Simulation summary

added helium atom in amorphous Ti42Si8N50, one cell, migration-limiting saddle on the easiest endless route, neighbours Ti 1.96 Å, N 2.17 Å, N 2.25 Å, zero-point energy not included; RPBE on rescaled r2SCAN geometries (remark: not checked against measurements; a cell of the glass isn't fully settled; the settled glass's own saddles weren't calculated, which makes the barrier unsure; for H in metallic glasses such barriers are mostly above the measured ones; a learned potential made the glass); activation energy for permeation per atom, referenced to gaseous He 2.02 eV
added hydrogen atom in amorphous Ti47N33O20, in one cell, at the highest saddle of the easiest endless path, with nearby atoms Ti 1.92, Ti 2.11, O 2.17, Ti 2.27, Ti 2.45 Å away, without zero-point energy; RPBE on rescaled r2SCAN geometries (remark: not checked against measurements; for H in metallic glasses such barriers are mostly above the measured ones; a learned potential made the glass); permeation activation energy (per atom, referenced to gas-phase H2) 1.32 eV; activation energy for diffusion 1.59 eV
an extra Ar atom in amorphous Ru50Ta50, mean over cells, without zero-point energy; r²SCAN (remark: not checked against measurements; the chain of hops may not join up in DFT; for H in metallic glasses such barriers are mostly above the measured ones; a learned potential made the glass); activation energy for permeation per atom, referenced to gaseous Ar 9.06 eV
added chlorine atom in amorphous Ir45Ta55, one cell, peak of the easiest percolating path (highest saddle), atoms nearby Ir 2.27 Å, Ta 2.31, 2.34, 2.40, 2.49, 2.90 Å, bare DFT energy without ZPE; PBEsol on rescaled r2SCAN geometries (remark: not checked against measurements; for H in metallic glasses such barriers are mostly above the measured ones; a learned potential made the glass); permeation activation energy (per atom, referenced to gas-phase Cl2) 3.04 eV
added oxygen atom in amorphous Cu50Zr50, in one cell, at the highest saddle of the easiest endless path, with nearby atoms Zr 2.11, Zr 2.13, Cu 2.17, Zr 2.28, Zr 2.38 Å away, without zero-point energy; RPBE on rescaled r2SCAN geometries (remark: not checked against measurements; for H in metallic glasses such barriers are mostly above the measured ones; a learned potential made the glass); overall activation barrier per atom for permeation from triplet O2 in the gas phase -3.55 eV; activation energy for diffusion 1.42 eV
added bromine atom in amorphous Ta2N, in one cell, at the highest saddle of the easiest endless path, with nearby atoms Ta 2.42, Ta 2.43, Ta 2.56, N 2.66, Ta 2.67, N 2.72, N 2.73, Ta 2.76, Ta 2.95 Å away, without zero-point energy; PBEsol on rescaled r2SCAN geometries (remark: not checked against measurements; an unconverged hop may be higher; for H in metallic glasses such barriers are mostly above the measured ones; a learned potential made the glass); permeation activation energy (per atom, referenced to gas-phase Br2) 4.70 eV
added hydrogen atom in amorphous W36Si14N50, one cell, migration-limiting saddle on the easiest endless route, neighbours W 1.68 Å, N 1.89 Å, N 2.15 Å, zero-point energy not included; r²SCAN (remark: not checked against measurements; for H in metallic glasses such barriers are mostly above the measured ones; a learned potential made the glass); permeation activation energy (per atom, referenced to gas-phase H2) 1.24 eV
an extra N atom in amorphous Ta50Si20N30, in one cell, at the highest saddle of the easiest endless path, with nearby atoms Si 1.70, Si 1.78, Ta 2.11, Ta 2.19 Å away, without zero-point energy; RPBE on rescaled r2SCAN geometries (remark: not checked against measurements; exchange with the host's own atoms wasn't searched, and may be easier; for H in metallic glasses such barriers are mostly above the measured ones; a learned potential made the glass); permeation activation energy (per atom, referenced to gas-phase N2) 1.24 eV